With DFT-PBEsol, we obtain for Fe substituting for Pt (site 3 of 3) in PuPt5 (Cm) (1 in 30) a mean density of states in a window of roughly ±0.4 eV centred on EF of 1.688 states/eV per atom, a near-EF spin polarization of -0.21 %, a total magnetic moment per cell of 3.258 μ_B and a largest on-site spin moment of 4.424 μ_B.

With TASK, we obtain for the point defect Sn(Sb) (site 1 of 2) in tetragonal Bi1 Ca8 Sb5 (I-4) (substituted fraction x = 1/10) a mean density of states in a window of roughly ±0.4 eV centred on EF of 0.457 states/eV per atom.

Calculations on the point defect Ni(Cu)⁰ in tetragonal Cu2 Ni1 Pt1 (I4/mmm) (calculated in a cell of 32 atoms) with DFT-PBEsol (remark: doubtful: the cells may be in different spin or electronic states, so their differences needn't come from the stated change) yield a mean density of states in a window of roughly ±0.4 eV centred on EF of 1.324 states/eV per atom.

With DFT (LDA), we obtain for a neutral In vacancy (next to 6 Ag and 2 In) in Sr3Ag8In3 (C2/m) (28-atom cell) a mean density of states in a window of roughly ±0.4 eV centred on EF of 0.432 states/eV per atom.